Computed values

Si-terminated C49-TiSi2(021) slab (cell edges a < c < b) with adsorbed N(CH3)2 / rev-vdW-DF2 / net Bader charge on the adsorbate -0.75 e / work function change on adsorption (one adsorbate per 1.36 nm²) -0.49 eV / highest harmonic wavenumber of the adsorbate 3009 cm-1
polar orthorhombic ZrO2 (space group 29) with cation-site Sc at 6.25% and compensating O vacancies on 1.56% of the O sublattice, clamped to the polar phase's (111) plane at -1% biaxial strain, in its own lowest orientation, one quasi-random Zr30Sc2O63 cell / DFT-LDA (remark: not checked against measurements) / energy relative to the polar Pca21 film -0.6 meV per formula unit
the reaction CH3CHCH* → CH3CHC* + H* on Al-terminated Al3Ti(110) / rev-vdW-DF2 (remark: this method missed its lab check) / activation barrier from the adsorbed reactant 0.40 eV
Br-terminated Si(100)-(2×1) (one Br per dimer atom), etch step (*Si)2(*SiBr)SiBr + HF(g) → (*Si)2(*SiBr)SiF + HBr(g) (HF replacing Br), 1.18 nm² cell / HSE06-D3(BJ)//r2SCAN+rVV10 with a CCSD(T) cluster correction (remark: r2SCAN+rVV10 missed its lab check on barriers) / activation barrier (from the adsorbed state) 1.39 eV / transition-state energy (relative to the separated reactants) 1.30 eV / reverse barrier (from the adsorbed products) 1.57 eV / overall barrier (largest rise from any state to a later one, desorption included) 1.39 eV